La4Pd2Ag5 intermetallic [P2/m]; r2SCAN; density of states within about 0.4 eV of the Fermi energy: 0.658 states/eV per atom
indium gallium phosphide (In2GaP3) [P-4m2]; r2SCAN; mean atomic volume: 24 Å3/atom
Nb6MoRu intermetallic [I4/mmm], (100)-oriented surface, slab thickness = 11.3 Å; HSE06; E_vac − E_F: 4.4 eV
BaPd2Ga intermetallic [R-3m], (11-20)-oriented surface, slab thickness = 6.6 Å; r²SCAN+SOC; specific surface energy: 0.9 J m⁻²
PdAgSn2 intermetallic, thin (11-20)-oriented layer, thickness t ≈ 10 Å; BEEF-vdW; density of states within about 0.2 eV of the Fermi energy: 0.431 states/eV per atom
Cd7 Mg1 Se3 Te5 [Cm], Sb(Se) (site 1 of 2), substitution level 1/6; PET-OMat-S (machine-learned potential); substitution energy E_sub: 1.8 eV
ScRh6Ga5 intermetallic [C2/m], Zn(Ga) (site 3 of 3), substitution level 1/15; HSE12; density of states within about 0.4 eV of the Fermi energy: 0.170 states/eV per atom
Hf1 Se1 Te1 [P3m1], Br(Se) (site 1 of 4), substitution level 1/16; r²SCAN+D3(BJ); substitution energy E_sub: 0.2 eV
Sc4HfNi5 intermetallic [P4/mmm], (110)-oriented surface, slab thickness = 8.8 Å; r2SCAN; specific surface energy: 1.5 J m⁻²
yttrium carbide (Y3C), thin (11-20)-oriented layer, ca. 7 Å thick, outermost yttrium exchanged for lutetium; PBEsol; density of states within about 0.2 eV of the Fermi energy: 0.941 states/eV per atom
Au2Al intermetallic [Cmc2_1], (010)-oriented surface, slab thickness = 8.9 Å; HSE06; E_vac − E_F: 4.6 eV
NbSn2 intermetallic [I4/mmm], (100)-oriented surface, slab thickness = 9.1 Å; r2SCAN; avg. NN distance r_NN: 2.922 Å; distance between the top and bottom atomic planes of the slab: 7.498 Å; shortest interatomic contact: 2.837 Å
ZrTi2N3 [P-3m1], C substituting for N (site 2 of 4), 1 in 24; r2SCAN; substitution energy E_sub: 1.5 eV
Fe2Co [P-6m2], (11-20) surface, 3.6 Å film; HSE06 (remark: doubtful: the cells may differ in a second way, such as a distortion that only some of them made, so their differences needn't come from the stated change); density of states within about 0.2 eV of the Fermi energy: 0.313 states/eV per atom; spin polarization near the Fermi level: -17.55 %
MoPd12 intermetallic [Im-3], (001)-oriented surface, slab thickness = 3.7 Å; WC; density of states within about 0.2 eV of the Fermi energy: 1.340 states/eV per atom
perovskite YScO3, (001)-oriented surface, slab thickness = 5.4 Å; PBEsol; specific surface energy: 1.4 J m⁻²